the (11-1) AlInCu2Se3S surface (P1) was studied in r2SCAN, where its γ_surf equals 0.47 J/m^2.
Within RPBE, the (001) GaTc2Ti3 surface (P4/mmm) is found to have a ΔE_ads(OH) at the RPBE level of -1.56 eV, a ΔE_Cl (RPBE) of -2.16 eV and a Cl adsorption energy minus OH adsorption energy (RPBE) of -0.598 eV.
Within an optimally tuned hybrid with spin-orbit coupling, CuYBaTe3 (Cmcm) is found to have a theoretical band gap of 1.26 eV.
Ti8Gd7O26 (P1) was studied in r2SCAN+U, where its bulk modulus B equals 127 GPa.